| formula | space group | theory | bulk modulus B [GPa] |
|---|---|---|---|
| Pt5Zn3 | Pbam, no. 55 | PET-OMAD-S (machine-learned potential) | 204 |